Computed values

Q: What does PBEsol give for PdS (space group P42/mmc)?
A: The incompressibility is 116 GPa.

Q: What does PET-OMat-S+D3(BJ) (machine-learned potential) give for Sn3Si2C4Ge (space group No. 1)?
A: The incompressibility is 130 GPa.

Q: What does PET-MAD-S 1.6+D3(BJ) (machine-learned potential) give for WMoO4 (space group No. 8)?
A: The incompressibility is 112 GPa.

Task: estimate the LDA result for AgCdIn (space group No. 69).
Answer: incompressibility 80 GPa

Task: estimate the MACE-MPA-0 (machine-learned potential) result for HfZrN2 (space group No. 51).
Answer: incompressibility 251 GPa

Task: estimate the MACE-MPA-0 (machine-learned potential) result for Ti2SnGeO8 (space group No. 2).
Answer: incompressibility 193 GPa

Q: What does SevenNet-l3i5 (machine-learned potential) give for Ti2Ni2SiGe (space group Pmn21)?
A: The incompressibility is 162 GPa.

Q: What does PBEsol give for ScAlInGaO6 (space group No. 146)?
A: The incompressibility is 199 GPa.

Q: What does PBEsol+D3(BJ) give for selenium (space group No. 221)?
A: The incompressibility is 89 GPa.
Measurements on Se (P3121) find a bulk modulus of 8.3 GPa (298 K).

Q: What does PBEsol give for Cd2Hg2SeTe3 (space group P3m1)?
A: The incompressibility is 42 GPa.

Task: estimate the PET-OMat-S (machine-learned potential) result for InGaS3 (space group No. 8).
Answer: incompressibility 23 GPa

Q: What does MACE-MPA-0 (machine-learned potential) give for W6C5 (space group C2/m)?
A: The incompressibility is 185 GPa.

Q: What does rigid-ion Morse (force field) give for Zr2SnGeO8 (space group P2/m)?
A: The incompressibility is 254 GPa.

Task: estimate the PET-MAD-S 1.6 (machine-learned potential) result for HgZn3Te3Se (space group Cm).
Answer: incompressibility 47 GPa

Task: estimate the PBEsol result for rock-salt lithium chloride.
Answer: incompressibility 35 GPa
Experimentally, it has a bulk modulus of 29.8 GPa (rocksalt, 293 K).

Q: What does PBEsol give for Al3GaSbAs3 (space group No. 160)?
A: The incompressibility is 66 GPa.